Calculated properties

MgHfPtCu (F-43m) by DFT-r2SCAN → states at Fermi level with spin-orbit coupling 0.52 per eV per atom, cohesive energy with spin-orbit coupling 4.83 eV/atom
Ba2AuSn (P4/mmm, no. 123) by DFT-r2SCAN → states at Fermi level with spin-orbit coupling 0.60 per eV per atom
Au3Zn4Ga (P4/mmm, no. 123) by DFT-r2SCAN → states at Fermi level with spin-orbit coupling 0.26 per eV per atom
In3Ga8Sn (P3m1, no. 156) by DFT-r2SCAN → states at Fermi level with spin-orbit coupling 0.38 per eV per atom
CuPdPtSe4 (Imma, no. 74) by DFT-r2SCAN → states at Fermi level with spin-orbit coupling 0.47 per eV per atom
Ca4PtIn (C2/c, no. 15) by DFT-r2SCAN → states at Fermi level with spin-orbit coupling 0.55 per eV per atom
Ba4GdPt3O12 (C2/m, no. 12) by DFT-r2SCAN → states at Fermi level with spin-orbit coupling 0.42 per eV per atom
Na3Sc2PaSe6 (C2/m, no. 12) by DFT-r2SCAN → states at Fermi level with spin-orbit coupling 0.51 per eV per atom
VW2Al (Ama2, no. 40) by DFT-r2SCAN → states at Fermi level with spin-orbit coupling 0.39 per eV per atom, cohesive energy with spin-orbit coupling 6.01 eV/atom
SrMnIrSi2 (I-4m2) by DFT-r2SCAN → states at Fermi level with spin-orbit coupling 0.37 per eV per atom
La2PtGa8 (P4/mmm, no. 123) by DFT-r2SCAN → states at Fermi level with spin-orbit coupling 0.35 per eV per atom
In13Bi3 (Amm2, no. 38) by DFT-r2SCAN → states at Fermi level with spin-orbit coupling 0.40 per eV per atom
Hf2GaN (R3m) by DFT-r2SCAN → states at Fermi level with spin-orbit coupling 0.31 per eV per atom
MoCrIr6 (P-6m2, no. 187) by DFT-r2SCAN → states at Fermi level with spin-orbit coupling 0.65 per eV per atom
Sc3Ir2In4 (P-6, no. 174) by DFT-r2SCAN → states at Fermi level with spin-orbit coupling 0.40 per eV per atom
La6GeSb5 (C2/m, no. 12) by r2SCAN+rVV10 → states at Fermi level with spin-orbit coupling 0.43 per eV per atom
Ca3Au7Ga4 (C2/m, no. 12) by DFT-r2SCAN → states at Fermi level with spin-orbit coupling 0.36 per eV per atom
Pd8AgBi2 (Immm, no. 71) by DFT-r2SCAN → states at Fermi level with spin-orbit coupling 0.43 per eV per atom
V11W2 (R-3m, no. 166) by DFT-r2SCAN → states at Fermi level with spin-orbit coupling 0.59 per eV per atom, cohesive energy with spin-orbit coupling 5.06 eV/atom
Na2NpI8 (C2/m, no. 12) by r2SCAN+rVV10 → states at Fermi level with spin-orbit coupling 0.50 per eV per atom
SrIr2In5 (Immm, no. 71) by DFT-r2SCAN → states at Fermi level with spin-orbit coupling 0.47 per eV per atom
La4Y3ScTe8 (R-3m) by r2SCAN+rVV10 → states at Fermi level with spin-orbit coupling 0.62 per eV per atom
Cu3PTe4 (Pmn2_1, no. 31) by r2SCAN+rVV10 → states at Fermi level with spin-orbit coupling 0.15 per eV per atom
Y2Cu2Au (C2/m, no. 12) by DFT-r2SCAN → states at Fermi level with spin-orbit coupling 0.63 per eV per atom
TaRhIrCu (F-43m, no. 216) by DFT-r2SCAN → states at Fermi level with spin-orbit coupling 0.17 per eV per atom, cohesive energy with spin-orbit coupling 6.25 eV/atom
Np3Si2 (P4/mbm) by DFT-r2SCAN → states at Fermi level with spin-orbit coupling 0.94 per eV per atom
Hf2Cu2GeSiAs2 (P-4m2, no. 115) by DFT-r2SCAN → states at Fermi level with spin-orbit coupling 0.14 per eV per atom
In6Ga2Bi (C2/m, no. 12) by DFT-r2SCAN → states at Fermi level with spin-orbit coupling 0.40 per eV per atom
HfTa5W6 (Immm, no. 71) by DFT-r2SCAN → states at Fermi level with spin-orbit coupling 0.88 per eV per atom, cohesive energy with spin-orbit coupling 7.46 eV/atom
Ti2Pd9Pt (P4/mmm) by DFT-r2SCAN → states at Fermi level with spin-orbit coupling 0.68 per eV per atom
La8Rh5Au (I-4) by DFT-r2SCAN → states at Fermi level with spin-orbit coupling 0.27 per eV per atom
BaRh2Sn (R-3m) by DFT-r2SCAN → states at Fermi level with spin-orbit coupling 0.71 per eV per atom